r2SCAN meta-GGA gives Tl3Pd4 (R-3) a K0 of 97 GPa. MACE-MPA-0 (machine-learned potential) gives Hf2LaKO6 (P4/mmm) a K0 of 172 GPa. PET-MAD-S 1.6 (machine-learned potential) gives Rh5ScSb (P4/mmm) a K0 of 169 GPa. MACE-MPA-0 (machine-learned potential) gives La2RuGa10 (I4/mmm) a K0 of 66 GPa.